transition-state theory on ωB97M-V//r2SCAN+rVV10 run on H-covered Ge(110), reaction Si2H6(g) + H* → Si2H5* + H2(g) (exchange with a surface group; the molecule's Si atom gives one of its own H atoms to the leaving group, and takes the surface's) at a surface Ge atom, 1.36 nm² cell (remark: not checked against measurements) finished: log10 of the rate of crossing the barrier in s⁻¹ (from the gas at 1 Torr, per free site, 300 °C) = -13.1, log10 of the rate of crossing the barrier in s⁻¹ (from the gas at 1 Torr, per free site, 400 °C) = -10.5, log10 of the rate of crossing the barrier in s⁻¹ (from the gas at 1 Torr, per free site, 500 °C) = -8.6, log10 of the rate constant of crossing the barrier in s⁻¹ (from the adsorbed state, 300 °C) = -5.4, log10 of the rate constant of crossing the barrier in s⁻¹ (from the adsorbed state, 400 °C) = -2.6, log10 of the rate constant of crossing the barrier in s⁻¹ (from the adsorbed state, 500 °C) = -0.5
transition-state theory on RPBE//r2SCAN+rVV10 run on α-cristobalite SiO₂(101) terminated by 4.9 non-geminal single silanol groups per nm², reaction O-Mn(EtCp)* + HCOOH → O-Mn(O2CH)* + EtCpH (co-reactant's ligand exchange; following O-H* + Mn(EtCp)2 → O-Mn(EtCp)* + EtCpH; the grafted Mn is bonded to one O and one OH of the surface), 1.63 nm² cell (remark: r2SCAN+rVV10 missed its lab check on barriers; this method's largest rise lies between other states) finished: log10 of the rate of crossing the barrier in s⁻¹ (from the gas at 1 Torr, per free site, 300 °C) = 2.5, log10 of the rate of crossing the barrier in s⁻¹ (from the gas at 1 Torr, per free site, 400 °C) = 2.3